Calculated properties

Compound; System; Method; Remark; Result
Sn solute at the Σ5(210)[001] STGB in fcc Rh; most open Rh substitutional site, solute coverage 1/0.81 nm⁻²; r²SCAN; this method missed its lab check; energy change on moving the solute from a substitutional site in bulk Rh to the segregation site -0.60 eV
W at the coincidence interface of Rh(111) with Ti-terminated TiN(111); one solute atom per 1.00 nm², matched at 16:13 surface cells, rotated by 13.9°, TiN strained by -0.4% and -0.4%; r²SCAN; "not checked against measurements; an idealized interface, with no sites tried inside the TiN"; min E_seg vs. substitutional solute in bulk Rh (E_seg < 0: segregation favored) 0.26 eV
Si-doped Rh(111)/bcc Ta(110) coincidence interface; area per solute 0.75 nm², surface cell ratio 6:5, relative rotation 19.5°, residual Ta strain -0.4% / -2.4%; r²SCAN; "not checked against measurements; an idealized interface, with no sites tried inside the Ta"; min E_seg vs. substitutional solute in bulk Rh (E_seg < 0: segregation favored) -0.07 eV
Mn segregant at the coincidence interface between Rh(111) and β-Si3N4(0001); area per solute 1.56 nm², supercell with 25:3 surface cells, rotation angle 30°, in-plane strains in Si3N4 of 2% and 2%; RPBE; "not checked against measurements; an idealized interface, with no sites tried inside the Si3N4"; min E_seg vs. substitutional solute in bulk Rh (E_seg < 0: segregation favored) -0.25 eV
Mn at the coincidence interface of Rh(111) with Si-terminated 3C-SiC(111); one solute atom per 0.75 nm², matched at 4:3 surface cells, rotated by 30°, SiC strained by 0.7% and 0.7%; RPBE; "not checked against measurements; an idealized interface, with no sites tried inside the SiC"; min E_seg vs. substitutional solute in bulk Rh (E_seg < 0: segregation favored) -0.08 eV